First-principles data

Crystal & Symmetry & System & Functional & Remark & Result \\
\hline
InGaS2 & P-6m2 & - & PBE+D3(BJ) & - & orientationally averaged effective hole mass (harmonic average) 0.352 mₑ; polycrystalline shear modulus in the Voigt-Reuss-Hill approximation 18.91 GPa; isotropic Young's modulus in the Voigt–Reuss–Hill (VRH) scheme 47.44 GPa; elastic stiffness constant C$_{11}$ 89.77 GPa; elastic stiffness constant C$_{12}$ 27.04 GPa \\
ordered Ge$_{0.2}$Si$_{0.8}$ & R3m & ε$_{biax}$ = +1.5% in the (0001) plane & GFN1-xTB (tight binding) & - & orientationally averaged effective hole mass (harmonic average) 0.300 mₑ; E(ε) − E(0) 5.295 meV atom⁻¹; mean in-plane normal stress in the tension-positive convention 2.449 GPa \\
rutile hafnium oxide & P4$_{2}$/mnm & uniaxial [110] strain of +3% & DFT-PBE & - & orientationally averaged effective hole mass (harmonic average) 2.244 mₑ \\
indium gallium oxide InGaO$_{3}$ & Cm & - & DFT-r2SCAN & - & orientationally averaged effective hole mass (harmonic average) 1.754 mₑ \\
SnSi$_{6}$C$_{7}$ & R3m & under 8 GPa & DFT-PBE & - & orientationally averaged effective hole mass (harmonic average) 0.628 mₑ \\
GaAlInB5N8 & Pm & -0.75% biaxial strain in the (001) plane & GLLB-SC & - & orientationally averaged effective hole mass (harmonic average) 1.040 mₑ \\
Mg2CdZn3O6 & Cm & -0.5% biaxial strain in the (001) plane & DFT-PBE & doubtful: the differences between the cells may be largely numerical noise or rounding & orientationally averaged effective hole mass (harmonic average) 0.684 mₑ \\
ordered Zr$_{0.5}$Ti$_{0.5}$O$_{2}$ & Pc & ε$_{biax}$ = -1.2% in the (010) plane & DFT-PBEsol & doubtful & orientationally averaged effective hole mass (harmonic average) 2.387 mₑ \\